Simulation summary

Crystal & Symmetry & Theory & Remark & Electron effective mass m* [m0] \\
\hline
MgSbAs & I2$_1$2$_1$2$_1$, #24 & r2SCAN meta-GGA & - & 0.19 \\
La2C2N4ClF & Pm & SCAN+rVV10 & doubtful & 1.91 \\
YLuVAsO$_8$ & I$\bar{4}$m2, #119 & DFT (PBEsol) & - & 2.12 \\
In2Al3P4Sb & Cm & r2SCAN-L & - & 0.36 \\
MgBeSi$_2$P$_4$ & I$\bar{4}$, #82 & MS1 & - & 0.37 \\
Cs6OTe2 & P-3m1 & AM05 & - & 0.29 \\
Sr$_2$BiCl & R$\bar{3}$m, #166 & AM05 & - & 0.16 \\
BaSrPdPtH$_8$ & Cm, #8 & DFT-LDA & - & 0.31 \\
Li$_5$AlO$_4$ (pentalithium aluminate) & P2/m, #10 & DFT (PBEsol) & - & 0.59 \\
In$_2$Ga$_2$P$_3$Sb & Cmm2, #35 & sX-LDA & - & 0.07 \\
CsRbPbZn$_2$S$_4$ & Cm, #8 & r2SCAN meta-GGA & - & 0.51 \\
Ba$_2$BN$_2$Cl & R$\bar{3}$m, #166 & r2SCAN meta-GGA & - & 0.44 \\
NaMoGa$_2$F$_6$ & Fm$\bar{3}$m, #225 & HISS & - & 0.54 \\
CaMgTl$_2$Br$_3$Cl$_3$ & P1, #1 & r2SCAN meta-GGA & doubtful & 0.44 \\
ZrSi$_2$C$_3$ & Imm2, #44 & mBJ & - & 0.44 \\
Sc$_3$Y$_2$GaN$_6$ & P$\bar{6}$m2, #187 & OFR2 & - & 0.52 \\
AgCN (silver cyanide) & P6mm, #183 & r2SCAN+D3(BJ) & doubtful: it relaxed to a cell whose proportions differ from the given one's by over 8% & 0.36 \\
BeZn$_2$S$_2$Se & P3m1, #156 & r2SCAN meta-GGA & - & 0.21 \\
CaMg$_2$Al$_2$N$_4$ & Cm, #8 & DFT-LDA & - & 0.30 \\
In$_2$TeS$_4$ & C2/m, #12 & r2SCAN+D3(BJ) & - & 0.34 \\
Rb2AgIrCl6 & P-3m1 & DFT (PBEsol) & - & 1.19 \\
ZnGeSe$_2$ & R3m, #160 & DFT-LDA & doubtful & 0.17 \\
LuGaAl2S6 & R3m & r2SCAN meta-GGA & - & 0.30 \\
Al$_2$Ga$_2$N$_3$P & Cm, #8 & HISS & - & 0.27 \\
RbMgRhH$_6$ & F$\bar{4}$3m, #216 & r2SCAN meta-GGA & - & 0.62 \\
Mg3TeS2 & Cmc21 & DFT-LDA & - & 0.21 \\
Na$_2$HfCl$_4$Br$_2$ & I4/m, #87 & HSE06 hybrid DFT & doubtful & 3.18 \\
Li$_2$InGaSe$_2$Te$_2$ & C2, #5 & DFT (PBEsol) & - & 0.21 \\
FeBaSeO6 & #149 & PBEsol+U & - & 1.34 \\
CsAlSi & P-6m2 & GAM & doubtful & 0.43 \\
BaHfSb$_2$O$_8$ & P$\bar{3}$m1, #164 & WC & - & 0.51 \\
NaLaRuH$_6$ & F$\bar{4}$3m, #216 & DFT (PBEsol) & - & 0.70 \\